Calculated properties

| crystal | symmetry | case | functional | remark | specific surface energy [J m-2] |
|---|---|---|---|---|---|
| CuAsTe | #15 | (001) facet | r2SCAN+rVV10 | - | 0.5 |
| GaCr(BO3)2 | R-3 | (01-12) surface | r²SCAN | - | 1.3 |
| VB3 | R-3m | (01-12) surface | r²SCAN | - | 2.6 |
| SrHg3Ti4O12 | #204 | (321) facet | r²SCAN | perhaps lowered by a distortion | 1.1 |
| SnGeS2 | Pmc21 | (011) surface | r2SCAN+rVV10 | - | 0.4 |
| V2C | Pnma | (301) surface | r²SCAN | - | 3.2 |
| ZnSb2 | #122 | (001) facet | r2SCAN+rVV10 | - | 0.5 |
| Au3Hg | #221 | (211) facet | GGA-PBEsol | - | 0.8 |
| NiV2O6 | #14 | (11-1) facet | r²SCAN | - | 0.7 |
| Zn2I5Cl | Pmma | (101) surface | r²SCAN | may be polar | 0.1 |
| YPd2B2C | #139 | (112) facet | r²SCAN | - | 1.3 |
| Ti4Ag9C3 | #166 | (0001) facet | GGA-PBEsol | - | 1.0 |
| Mo2F | #164 | (01-14) facet | r²SCAN | perhaps lowered by a distortion | 0.4 |
| Sr2Y4Cu2Fe2O13 | C2/c | (111) surface | r2SCAN+U | - | 1.2 |
| ordered Sn0.25Ge0.25Si0.5 | #33 | (320) facet | r²SCAN | - | 1.1 |
| GaGeCN | #156 | (10-13) facet | r²SCAN | may be polar | 2.4 |
| ZrPd2Be3 | #191 | (21-31) facet | r2SCAN+rVV10 | - | 2.3 |
| BaInSbF | #129 | (112) facet | r2SCAN+rVV10 | - | 0.3 |
| HoScMg | #62 | (210) facet | GGA-PBEsol | - | 1.1 |
| Y2Sc2Zr2BeB11 | P-6m2 | (0001) surface | r²SCAN | - | 2.6 |
| NbVO5 | P4 | (101) surface | r2SCAN+rVV10 | may be polar | 1.0 |
| MgNbB4 | #191 | (0001) facet | GGA-PBEsol | - | 1.7 |
| LiTaN2 | #166 | (0001) facet, terminated at a different atomic plane | r2SCAN+rVV10 | may be polar | 2.2 |
| Ca2Ga2O5 | #46 | (110) facet | r²SCAN | - | 1.4 |
| TlAlGe2O6 | #88 | (211) facet | r²SCAN | may be polar | 1.1 |
| In3S4 | Cmmm | (210) surface | r²SCAN | - | 0.2 |
| Be3MoN4 | P-43m | (111) surface, another cut | r²SCAN | may be polar | 2.8 |
| Zr6Ta2O17 | #46 | (001) facet | r²SCAN | - | 1.6 |
| La2ZnO2 | #139 | (001) facet | r²SCAN | - | 0.8 |
| NF3 | P63 | (10-12) surface | r2SCAN+rVV10 | - | 0.1 |
| Hg2WO4 | #15 | (13-1) facet | r2SCAN+U | - | 0.3 |
| CoNi4 | I4/m | (120) surface | r²SCAN | - | 2.5 |